Calculated properties

[DD-r2SCAN] monoclinic hafnia, Co_Hf, net magnetization 3 μB (q = +2), 2 μB (q = +1), metastable geometry for q = +1 (remark: the same atoms are lower as another defect; the spin is unsure; a real capture probably passes through an excited state; the host also self-traps holes; such barriers missed their lab check, and real ones can be far lower): classical capture barrier from the configuration-coordinate curves (hole capture at charge +1) = 0.01 eV, Marcus capture barrier (hole capture at charge +1) = 0.00 eV
[HISS] alpha-quartz SiO2 in P3221, Pd on Si's site, net spin 1 μB at charge +1 and 2 μB at charge 0 (remark: the spin is unsure; a lower state was found; from an extrapolated curve; such barriers missed their lab check, and real ones can be far lower): classical capture barrier from the configuration-coordinate curves (hole capture at charge 0) = 0.02 eV
[DD-r2SCAN] bixbyite indium(III) oxide in Ia-3, Mo_In, In sublattice position coordinated by 6 O atoms, mean separation 2.19 Å, total spin magnetization 0 μB (charge state +3), 1 μB (charge state +2) (remark: the host also self-traps holes; such barriers missed their lab check, and real ones can be far lower): classical capture barrier from the configuration-coordinate curves (hole capture at charge +2) = 0.30 eV, Marcus capture barrier (hole capture at charge +2) = 0.25 eV
[r2SCAN meta-GGA] 4H-silicon carbide, Ni_Si, Si_h site, net magnetic moment 2 μB when the charge is 0 and 3 μB when it is -1 (remark: from an extrapolated curve; such barriers missed their lab check, and real ones can be far lower): classical capture barrier from the configuration-coordinate curves (hole capture at charge -1) = 0.35 eV
[HSE06 hybrid DFT] diamond cubic silicon in Fd-3m, B_Si–In_Si complex, μ_tot(q = -1) = 1 μB, μ_tot(q = -2) = 0 μB (remark: the pair isn't bound at some charges; from an extrapolated curve; such barriers missed their lab check, and real ones can be far lower): classical capture barrier from the configuration-coordinate curves (hole capture at charge -2) = 0.72 eV
[HISS] beta-silicon nitride, Ge_Si–V_N complex, on N bonded to 3 Si at 1.74 Å on average, magnetization 0 μB per cell at charge -1 and 1 μB per cell at charge -2, not the lowest-energy form at charge -1 (remark: from an extrapolated curve; such barriers missed their lab check, and real ones can be far lower): classical capture barrier from the configuration-coordinate curves (electron capture at charge -1) = 0.03 eV
[DD-r2SCAN] wurtzite GaN in P63mc, Tc on Ga's site, net spin 1 μB at charge +1 and 0 μB at charge 0 (remark: from an extrapolated curve; such barriers missed their lab check, and real ones can be far lower): classical capture barrier from the configuration-coordinate curves (hole capture at charge 0) = 2.23 eV
[HSE06 hybrid DFT] monoclinic InGaZnO4 (IGZO) in P2/m, Sn_In–V_O complex, ordered cations, In site: 6 O, ⟨d⟩ = 2.19 Å, O site: 1 Ga + 3 In, ⟨d⟩ = 2.15 Å, M = 0 μB (q = +3) and 1 μB (q = +2), metastable state for q = +2 (remark: one charge is never the lowest (negative U); the pair isn't bound at some charges; one vibration describes it poorly; from an extrapolated curve; such barriers missed their lab check, and real ones can be far lower): classical capture barrier from the configuration-coordinate curves (electron capture at charge +3) = 0.06 eV, Marcus capture barrier (electron capture at charge +3) = 0.05 eV, Marcus capture barrier (hole capture at charge +2) = 0.49 eV
[DD-r2SCAN] β-gallium(III) oxide, C_O, on O bonded to 3 Ga at 1.87 Å on average, magnetization 0 μB per cell at charge +2 and 1 μB per cell at charge +1, not the lowest-energy form at charge +2 (remark: one charge is never the lowest (negative U); a lower electronic state was found; the host also self-traps holes; such barriers missed their lab check, and real ones can be far lower): classical capture barrier from the configuration-coordinate curves (hole capture at charge +1) = 0.06 eV, Marcus capture barrier (hole capture at charge +1) = 0.03 eV
[HSE06 hybrid DFT] α-Al2O3 in R-3c, P on Al's site, net spin 0 μB at charge 0 and 1 μB at charge -1 (remark: from an extrapolated curve; such barriers missed their lab check, and real ones can be far lower): classical capture barrier from the configuration-coordinate curves (electron capture at charge 0) = 0.21 eV, Marcus capture barrier (electron capture at charge 0) = 0.10 eV